{"compound": "cubic GaAs", "system": "silicon incorporated on the arsenic sublattice next to a vacancy on the gallium sublattice (SiAs–VGa), charge -1, spin 1/2, about Cs symmetry, nucleus: As with 4 Ga at 2.45 to 2.47 Å, 4.0 Å from the atom with the most spin", "method": "DFT-HSE06", "remark": "this charge is never the stable one; the isotropic part lacks core polarization; in a test radical the isotropic part was over 25% off the all-electron value", "principal HFCC A(⁷⁵As), smallest in magnitude [MHz]": 19.2, "principal HFCC A(⁷⁵As), intermediate in magnitude [MHz]": 20.3, "⁷⁵As hyperfine principal component Azz (largest in magnitude) [MHz]": 64.6}